[RS-DDH] CdSiP2 (I-42d), -0.75% biaxial strain in the (001) plane: theoretical smallest direct gap = 2.011 eV; vs experiment: unstrained CdSiP2 (I-42d): smallest direct gap 2.71 eV (300 K, reflectance spectra)
[HSE06+D3] C6H6N2O4S (Cc), +1.5% shear strain between [001] and [010]: theoretical smallest direct gap = 3.924 eV, energy relative to the unstrained cell = 0.008 meV/atom, shear stress = 0.063 GPa
[PBEsol+D3] rhombohedral As7Ga6In (R3m) (remark: doubtful: the gap is so narrow that the bands may be crossed or inverted): theoretical smallest direct gap = 0.088 eV
[DFT-HSE06] monoclinic ordered Ba0.5Sr0.5In2O4 (Pm), at 8 GPa: theoretical smallest direct gap = 4.055 eV